Calculations on Al3Ca3CuSn2 (P-62m) with TM (remark: doubtful: it includes the strain energy of another functional's geometry) yield a formation energy of -0.41 eV atom⁻¹.